Computed values

With PBEsol+DMFT, we obtain for NiZrO3 (R-3) a calculated energy gap of 4.51 eV.